Computed values

At the r2SCAN+rVV10 level, Sn2RuSe6 (C2/m, No. 12) shows a volume of 23.5 Å³ per atom.
According to r2SCAN+rVV10, ordered Mg0.8Hg0.2O (I4/m, No. 87) has a volume of 10.4 Å³ per atom.
At the r2SCAN+U level, NiCoO3 (R3, No. 146) shows a volume of 8.8 Å³ per atom.
According to r2SCAN, Hf10MnSb5 (I422, No. 97) has a volume of 21.0 Å³ per atom.
According to r2SCANh, Cs3Ge8Bi (Imm2, No. 44) has a volume of 39.7 Å³ per atom.
According to r2SCAN+U, CuCoB2O5 (P-1) has a volume of 9.9 Å³ per atom.
At the r2SCAN+rVV10 level, InZrSbO6 (Pnc2, No. 30) shows a volume of 12.1 Å³ per atom.
According to r2SCAN, ScTi5N6 (C2/m, No. 12) has a volume of 9.7 Å³ per atom.
According to r2SCAN+rVV10, YBiIrO5 (P-1, No. 2) has a volume of 13.0 Å³ per atom.
At the r2SCAN level, Ti3Nb2Sb (P-1, No. 2) shows a volume of 17.9 Å³ per atom.
At the r2SCAN+U level, Ni3GeO5 (P-1) shows a volume of 9.8 Å³ per atom.
At the r2SCAN+U level, BaLaYMnO6 (P21) shows a volume of 13.5 Å³ per atom.
According to r2SCAN, SrCoPd (P21/m, No. 11) has a volume of 22.3 Å³ per atom.
At the r2SCAN+rVV10 level, AuZn2Bi (P4/mmm, No. 123) shows a volume of 19.6 Å³ per atom.
According to r2SCAN+rVV10, ZnFeAuSe3 (P1, No. 1) has a volume of 23.0 Å³ per atom.
At the r2SCAN level, Pb7C2 (P21/m, No. 11) shows a volume of 27.7 Å³ per atom.